YbCs2Cl4 in I4/mmm, No. 139, point defect V_Cl⁰ (next to 1 Yb), 35-atom cell by HSE06 (remark: doubtful; 4f levels left out) → computed largest eigenvalue gap in the neighborhood of the Fermi level 5.059 eV
HfTe(11-20) slab in P-6m2, No. 187, 9.2 Å film by HSEsol → electronic DOS in a window of about ±0.2 eV centered on the Fermi energy 0.390 states/eV per atom
PdK2F4 in P4/mmm, No. 123, point defect Cl_F, 1 in 16 by r2SCAN → substitutional energy 1.57 eV
HfMn4Al in F-43m by LDA → electronic DOS in a window of about ±0.4 eV centered on the Fermi energy 1.287 states/eV per atom
ZnRh9Nb2 in P4/mmm, No. 123, point defect Ti_Nb, 25% Ti by r2SCAN → lattice constant a 3.840 Å, c-axis length 11.50 Å, average distance from the dopant site to its 12 nearest neighbors 2.708 Å, atomic volume change ΔΩ/Ω0 -0.612 %
Li2MgGeS4 in I-4, Sb substituting for Ge, 1 in 5 by r2SCAN+D3(BJ)-ATM → net spin magnetisation per cell 1 μ_B, max. atomic spin moment ms 0.151 μ_B
RbHI2 in I4/mcm, No. 140 by PBEsol → C33 11.67 GPa, C44 4.13 GPa, ω_max(Γ) of the simulation cell 942.9 cm^-1, isotropic Poisson ratio (VRH) 0.279, speed of sound (longitudinal, polycrystalline) 2.085 km s⁻¹, transverse elastic wave velocity in the polycrystal 1.155 km s⁻¹
In4PAsSb2 in P-4m2, No. 115, point defect V_P⁰, 32-atom cell, from the pure elements by PBEsol+D3(BJ) (remark: doubtful: it includes the strain energy of another functional's geometry) → formation enthalpy 2.32 eV